formula  symmetry  case  theory  remark  result
C3H7NO2  P-1, triclinic  at 1 GPa  HSE06+D3  doubtful: two programs disagree under rVV10  hole eff. mass (directional harmonic avg.) 5.229 mₑ
B2CSe  I-42d, tetragonal  constrained to the B2CS lattice  DFT (r2SCAN)  -  hole eff. mass (directional harmonic avg.) 0.324 mₑ
AgAlCd2S4  I-42m, tetragonal  -  DFT (r2SCAN)  -  hole eff. mass (directional harmonic avg.) 1.328 mₑ; G_H 18.91 GPa; E_VRH 51.70 GPa; elastic constant C11 81.82 GPa; elastic constant C12 57.47 GPa
PbS2Sn  Amm2, orthorhombic  (001) in-plane biaxial strain of +2%, no out-of-plane cell relaxation  r²SCAN+rVV10  -  hole eff. mass (directional harmonic avg.) 0.240 mₑ; elastic strain energy 8.012 meV per atom; average of the two in-plane principal stresses (tension taken as positive) 2.465 GPa
Al2O6SrTi  R32, rhombohedral  constrained to the SrAl2ZrO6 lattice  mBJ  -  hole eff. mass (directional harmonic avg.) 1.597 mₑ
Cl2CrF  Immm, orthorhombic  -1% isotropic strain within the (001) plane  hybrid DFT (HSE06)  -  hole eff. mass (directional harmonic avg.) 1.743 mₑ; maximum site-projected spin moment 2.915 μ_B
C8H6N2O2S4  P-1, triclinic  at 0.5 GPa  r²SCAN+rVV10  -  hole eff. mass (directional harmonic avg.) 0.819 mₑ
ordered K0.5Rb2.5CuBr2  C2/m, monoclinic  constrained to the KRb5Au2Br4 lattice  DFT (PBEsol)  doubtful  hole eff. mass (directional harmonic avg.) 1.830 mₑ